DFT results

DD-PBE0 on HSE06 geometries predicts that the Mn interstitial in Si (q = 0, S = 3/2, approximately C_3v symmetry) has a N↑ − N↓ summed over all Mn atoms of 3.10 electrons and a N↑ − N↓ summed over all Si atoms of -0.10 electrons. DFT-HSE06 gives Mn substituting for Si in beta-Si3N4 (charge state -1, S = 2, approximately Cs symmetry) a N↑ − N↓ summed over all Mn atoms of 3.66 electrons, a N↑ − N↓ summed over all N atoms of 0.24 electrons and a N↑ − N↓ summed over all Si atoms of 0.11 electrons.